amorphous SiO2 with a surface Si-CH3 density of 4.1 nm⁻², F atom (bonded to Si of the surface) of reacted hexafluorobutadiene (split into C5H3F5 (with CH3 from the slab, with no bond to the surface) and F (on Si)), areal coverage of 0.69 per square nanometer | r2SCAN+rVV10 (remark: one small patch, and a learned potential made the glass; other products may be lower) | r(F_ads–Si_surf) 1.57 Å | z − z(top heavy atom of the adsorbate-free surface) 0.1 Å
diamond cubic elemental silicon, Au–F complex (Au_Si–F_i), defect charge 0, C1 point symmetry | HSE06 at r2SCAN's lattice (remark: the ground state's spin is unsure; further local modes may be missing) | F–Si bond length at the defect (64-site supercell, single k-point) 1.614 Å
bare Pnma-NiSi(010) (shortest cell edge along b), F atom (in FSi; bonded to Si) of reacted SiF2 (split into FSi (on Ni and Si) and F (on Si)), areal coverage of 0.89 per square nanometer | r2SCAN+rVV10 (remark: the thin slab distorts; the surface is metastable, as it has a lower form; other products may be lower) | d(F–Si) 1.60 Å | z − z(top heavy atom of the adsorbate-free surface) 2.8 Å
zircon-type hafnium orthosilicate, F–Si complex (F_O–Si_Hf), defect charge -1, C1 point symmetry | DFT (r2SCAN) | bond length r(F–Si) in the defect centre 1.614 Å | total spin magnetic moment 0 μ_B
gaseous silicon tetrafluoride (SiF4), F atom (bonded to Si; one of 4 alike), isolated molecule | r2SCAN+rVV10 | d(F–Si) 1.56 Å